DFT (r2SCAN) gives C7Si4Ti3 (space group No. 160) (-1% biaxial strain in the (10-10) plane) an ε(0) of 16.9.
DFT (PBEsol) predicts that Ag2ZnSiS4 (space group Pmn21) (-1% biaxial strain in the (001) plane) has an ε(0) of 9.2.
DFT (r2SCAN) gives Au2CdS4Si (space group No. 31) an ε(0) of 11.9.
DFT (PBEsol) predicts that LiTiRuAs (space group F-43m) has an ε(0) of 36.2.
DFT (PBEsol) gives CaZnGa4O8 (space group F-43m) an ε(0) of 11.8.
DFT (PBEsol) gives Al3GaInSb5 (space group No. 44) (remark: doubtful) an ε(0) of 17.4.
DFT (PBEsol) gives cubic perovskite barium zirconium oxide an ε(0) of 74.9. Experimentally, it has a static permittivity of 43 (cubic perovskite).
DFT (PBEsol) gives HgLi2Se4Si (space group No. 82) an ε(0) of 11.0.
DFT (PBEsol) gives Zn2Mg2SeTe3 (space group R3m) an ε(0) of 9.5.
DFT (PBEsol) gives Ga2SSeTe2Zn (space group No. 1) (remark: doubtful) an ε(0) of 12.3.
DFT (PBEsol) gives CaSc2ZrO6 (space group R3) (at 5 GPa) an ε(0) of 17.2.
r2SCAN+D3(BJ)-ATM gives AgLiS4Sc2 (space group No. 82) an ε(0) of 8.0.
DFT (PBEsol) gives BrCa4ClP2 (space group No. 10) an ε(0) of 14.2.
DFT (PBEsol) gives Cl6Cs2IrTl (space group No. 225) an ε(0) of 10.9.
DFT (PBEsol) predicts that Zn2OS (space group I-42d) (remark: doubtful) has an ε(0) of 10.5.
r2SCAN+D3(BJ) gives N5PRb2 (space group No. 69) an ε(0) of 5.8.